DFT results

| Formula | Symmetry | Case | Theory | Remark | Result |
|---|---|---|---|---|---|
| Zr4S5Se3 | - | sheet, +3.2% biaxial strain in its plane | GGA-PBEsol | - | average nearest-neighbor distance ⟨d<sub>NN</sub>⟩ 2.599 Å; thickness excluding van der Waals radii 3.176 Å; shortest S–X distance (X in the first shell) 2.561 Å; maximum distance from S to its first-shell neighbors 2.579 Å |
| Ba<sub>2</sub>O<sub>6</sub>PbZr | P4/mmm, tetragonal | uniaxially strained by +3% along [001] | GGA-PBEsol | doubtful: the gap is so narrow that the bands may be inverted | directionally averaged hole effective mass (harmonic mean) 1.543 mₑ |
| LiCu3O2 | R-3m | - | DFT-LDA | - | C<sub>33</sub> 127.3 GPa; C<sub>44</sub> 4.79 GPa; VRH Poisson's ratio 0.478; polycrystalline longitudinal sound velocity 4.780 km/s; S-wave velocity of the polycrystalline material 0.988 km/s; elastic-constant Debye temperature T<sub>D</sub> 147.5 K |
| InN<sub>2</sub>Sc | P4/mmm, tetragonal | - | GGA-PBE | - | E<sub>form</sub> -0.72 eV/atom |